## Ti4AlN3 (P63/mmc), Ni substituting for Ti (6-fold site), 4.17% Ni
DFT-HSE06 results
computed energy gap between occupied and unoccupied states: 0.000 eV

## ZrAg2RbCsTe4 (P2, No. 3), Bi replacing Te (Bi_{Te}) (site 1 of 2), 1 of 16 replaced
SCAN0 results
computed energy gap between occupied and unoccupied states: 1.702 eV
total magnetic moment per cell: 1 μB
largest on-site spin moment: 0.316 μB

## rock-salt calcia (Fm-3m, No. 225), Ge replacing O (Ge_{O}), dopant: Ge, 12.5%
DFT (LDA) results
computed energy gap between occupied and unoccupied states: 0.000 eV

## rock-salt zinc(II) oxide (Fm-3m, No. 225), Ge replacing Zn (Ge_{Zn}), 1 of 16 replaced
DD-r2SCANH results
computed energy gap between occupied and unoccupied states: 1.583 eV